Compound & System & Theory & Remark & Result \\
\hline
low-cristobalite SiO$_{2}$(101) (single-silanol coverage: 4.9 nm⁻²) & band of the O-H stretch of hydrogen-bonded OH bonded to Si (the lower in wavenumber of 2 such; one mode per cell) at the reacting site after the step Hf-O-H* + ZnEt2 → Hf-O-ZnEt* + C2H6 (earlier: HfCl4 binds at O-H and loses Cl as HCl, then H2O replaces the grafted group's Cl with OH, releasing HCl (three times)), 1.6 nm² surface cell & PBEsol & not checked against measurements; another conformer than in r2SCAN+rVV10; the product may have lower forms; rough, from few k-points & infrared intensity (per cell, summed over both in-plane directions) 2300 km/mol \\
hydroxyl-terminated monoclinic HfO$_{2}$($\bar{1}$11) with 2.3 terminal and 2.3 bridged OH per nm² & band of the O-H stretch of hydrogen-bonded OH bonded to two Hf (one mode per cell) at the reacting site before the step O-H* + RuCp2 → O-Ru(C5H5)* + CpH, 1.3 nm² surface cell & rev-vdW-DF2 & not checked against measurements & infrared intensity (per cell, field normal to the surface) 35 km/mol \\
β-Si3N4(0001) with 6.0 NH2 and 6.0 NH per nm² & band of the symmetric N-H stretch of NH2 bonded to Hf (2 modes per cell) at the reacting site after the step N-Hf(NH2)(NEtMe)2* + NH3 → N-Hf(NH2)2(NEtMe)* + HNEtMe (earlier: Hf(NEtMe)4 binds at N-H and loses NEtMe as HNEtMe, then NH3 replaces the grafted group's NEtMe with NH2, releasing HNEtMe), 1.5 nm² cell & PBEsol & not checked against measurements; the product may have lower forms; rough, from few k-points & infrared intensity (per cell, summed over both in-plane directions) 4.0 km/mol \\
pristine Ru(0001) slab & band of the rock of CH3 bonded to C (mixed with the twist of CH2 bonded to C and Zn; the highest in wavenumber of 4 such; one mode per cell) at the reacting site after the step ZnEt2 → ZnEt* + Et*, 1.0 nm² surface cell & r2SCAN+rVV10 & not checked against measurements; the product may have lower forms & infrared intensity (per cell, field normal to the surface) 0.0 km/mol \\
adsorbate-free Si(001)-(2x1) & band of the Si-Si stretch of SiH2 bonded to Cl and Si (mixed with the motion of the slab's own bonds; one mode per cell) at the reacting site after the step SiH3Cl(g) → SiH2Cl* + H* (at the two atoms of one dimer (bare Si and bare Si)), 2.4 nm² surface cell & r2SCAN+rVV10 & not checked against measurements; the product may have lower forms & infrared intensity (per cell, field normal to the surface) 0.3 km/mol \\
OH-terminated amorphous InGaZnO$_{4}$ (6.9 OH nm⁻²) & band of the O-H stretch of hydrogen-bonded OH bonded to Hf and In (one mode per cell) at the reacting site before the step O-H* + O-HfCl3* → (O)2HfCl2* + HCl (earlier: HfCl4 binds at O-H and loses Cl as HCl), 1.2 nm² surface cell & PBEsol & not checked against measurements; one small patch, and a learned potential made the glass & infrared intensity (per cell, field normal to the surface) 330 km/mol \\